Simulation summary

We ran HSE06 on As on N's site next to F on N's site in wurtzite GaN (space group P63mc) (charge +1, spin 1/2, about C1 symmetry, nucleus: Ga with 2 N at 1.92 Å and 1 As at 2.28 Å, with the most spin) (remark: this charge is never the stable one; the isotropic part lacks core polarization) and found that its gallium-69 hyperfine parameter along the principal axis of weakest coupling is 1213 MHz, its middle principal value of A(⁶⁹Ga) by magnitude is 1213 MHz and its ⁶⁹Ga principal hyperfine coupling constant (largest in magnitude) is 1469 MHz.
When fluorine at the oxygen position adjacent to lithium at the gallium position (F_O–Li_Ga) in β-gallium oxide (charge 0, spin 1/2, on the Ga site with 4 O at a mean 1.84 Å and the O site with 3 Ga at a mean 1.91 Å, about C1 symmetry, nucleus: Ga with 4 O at 1.82 to 1.89 Å, 1.89 Å from the atom with the most spin) is calculated with HSE06 (remark: the isotropic part lacks core polarization), the gallium-69 hyperfine parameter along the principal axis of weakest coupling is -78.5 MHz, the middle principal value of A(⁶⁹Ga) by magnitude is -81.4 MHz and the ⁶⁹Ga principal hyperfine coupling constant (largest in magnitude) is -83.8 MHz.